We ran r²SCAN+D3(BJ) on the (1 1 0) surface of tetragonal Al2SiSe (I-42d, no. 122) (4.0 Å film) (remark: doubtful: it includes the strain energy of another functional's geometry) and found that its surface energy is 0.73 J/m2.
When the (11-20) surface of hexagonal Ca3SeC3 (P-6m2, no. 187) (6.1 Å film) is calculated with LDA (remark: doubtful: it includes the strain energy of another functional's geometry), the surface energy is 1.08 J/m2.
When the (100) surface of CaNiAgGe (P4/nmm) (3.9 Å film) is calculated with HSE06 (remark: doubtful: it includes the strain energy of another functional's geometry), the surface energy is 0.89 J/m2.
When the (10-10) surface of hexagonal URhIn (P-62m, no. 189) (6.2 Å film) is calculated with PET-OMat-S (machine-learned potential), the surface energy is 1.25 J/m2.
We ran rSCAN on the (0 0 1) surface of tetragonal VSn (I4/mmm, no. 139) (22.3 Å film) (remark: doubtful: it includes the strain energy of another functional's geometry) and found that its surface energy is 0.63 J/m2.
We ran optB88-vdW on the (0 1 0) surface of monoclinic Sr2ZnGeN (P2_1/m, no. 11) (7.5 Å film) (remark: doubtful: it includes the strain energy of another functional's geometry) and found that its surface energy is 1.03 J/m2.
When the (0 1 0) surface of monoclinic InSn3Bi (P2_1/m, no. 11) (6.0 Å film) is calculated with MS-PBEl (remark: doubtful: it includes the strain energy of another functional's geometry), the surface energy is 0.37 J/m2.
When the (0 0 1) surface of tetragonal ZnTa2O6 (P4_2/mnm, no. 136) (4.6 Å film) is calculated with AM05, the surface energy is 2.68 J/m2.
When the (1 0 0) surface of tetragonal Na5HCl4 (I4/mmm, no. 139) (5.9 Å film) is calculated with WC, the surface energy is 0.40 J/m2.
When the (11-20) surface of rhombohedral CdHg3Se2Te2 (R3m, no. 160) (8.9 Å film) is calculated with LDA (remark: doubtful: it includes the strain energy of another functional's geometry), the surface energy is 0.27 J/m2.
We ran vdW-DF-cx on the (1 0 0) surface of tetragonal Ta6CrRu (I4/mmm, no. 139) (6.7 Å film) (remark: doubtful: it includes the strain energy of another functional's geometry) and found that its surface energy is 3.27 J/m2.
When the (11-20) surface of rhombohedral Ti2CuAl4 (R3m, no. 160) (7.0 Å film) is calculated with HSE06 (remark: doubtful: it includes the strain energy of another functional's geometry), the surface energy is 1.35 J/m2.
When the (100) surface of V4Ru4Ni5 (I4/m) (4.6 Å film) is calculated with r²SCAN, the surface energy is 2.96 J/m2.
We ran HSE06 on the (1 0 1) surface of tetragonal RbSrCl2Br (P4/mbm, no. 127) (4.7 Å film) and found that its surface energy is 0.24 J/m2.
We ran r²SCAN+SOC on the (1 1 0) surface of tetragonal Ir4Rh5 (I4/mmm, no. 139) (11.4 Å film) (remark: doubtful: it includes the strain energy of another functional's geometry) and found that its surface energy is 3.01 J/m2.
When the (10-10) surface of rhombohedral Sc2Pd4ZnIn (R-3m, no. 166) (6.5 Å film) is calculated with GGA-PBEsol, the surface energy is 1.55 J/m2.
We ran r²SCAN+SOC on the (1 0 1) surface of tetragonal Ti3Nb2Ru5 (P4/mmm, no. 123) (12.0 Å film) (remark: doubtful: it includes the strain energy of another functional's geometry) and found that its surface energy is 2.76 J/m2.
When the (1 0 0) surface of orthorhombic ScRhSi3 (Cmmm, no. 65) (5.9 Å film) is calculated with HSE06 (remark: doubtful: it includes the strain energy of another functional's geometry), the surface energy is 1.68 J/m2.
When the (110) surface of HfRhNiSn (F-43m) (9.0 Å film) is calculated with GGA-PBEsol, the surface energy is 1.56 J/m2.
When the (11-20) surface of rhombohedral MgBiO3 (R-3, no. 148) (5.6 Å film) is calculated with LDA (remark: doubtful: it includes the strain energy of another functional's geometry), the surface energy is 0.77 J/m2.
We ran GGA-PBEsol on the (0 1 0) surface of orthorhombic Ba2IrO3 (Immm, no. 71) (4.0 Å film) and found that its surface energy is 0.78 J/m2.
We ran GGA-PBEsol on the (100) surface of VNi (P4/nmm) (8.8 Å film) and found that its surface energy is 3.02 J/m2.
When the (1 1 0) surface of cubic Ca2AuGa (Fm-3m, no. 225) (5.1 Å film) is calculated with r²SCAN, the surface energy is 0.70 J/m2.
We ran r²SCAN+rVV10 on the (110) surface of Tl4ZrTe4 (C2/m) (8.1 Å film) (remark: doubtful: it includes the strain energy of another functional's geometry) and found that its surface energy is 0.44 J/m2.
We ran PET-MAD-S 1.6 (machine-learned potential) on the (0 0 1) surface of tetragonal PdAu4Ag4 (I4/mmm, no. 139) (4.0 Å film) and found that its surface energy is 1.16 J/m2.
When the (100) surface of Y4BiTe3 (I4/mmm) (6.1 Å film) is calculated with r²SCAN, the surface energy is 0.36 J/m2.
We ran HSE06 on the (11-20) surface of InAsF6 (R-3) (3.8 Å film) and found that its surface energy is 0.07 J/m2.
When the (1 0 0) surface of monoclinic Sc4GeO8 (C2/m, no. 12) (15.1 Å film) is calculated with r²SCAN, the surface energy is 1.31 J/m2.
When the (001) surface of ScNbSi (P4/nmm) (14.6 Å film) is calculated with PET-OMat-S (machine-learned potential), the surface energy is 0.90 J/m2.
When the (1 0 0) surface of tetragonal HfTi2Al2 (P4/mbm, no. 127) (14.7 Å film) is calculated with optB88-vdW (remark: doubtful: it includes the strain energy of another functional's geometry), the surface energy is 2.06 J/m2.
When the (1 0 0) surface of orthorhombic Sc2Se2Te (Immm, no. 71) (7.8 Å film) is calculated with HSEsol (remark: doubtful: it includes the strain energy of another functional's geometry), the surface energy is 0.87 J/m2.
We ran MEAM (force field) on the (1 1 1) surface of face-centered cubic Pd (17.9 Å film) and found that its surface energy is 1.43 J/m2. Measurements on Pd (fcc, Fm-3m) find a mean surface energy of 2.1 J/m².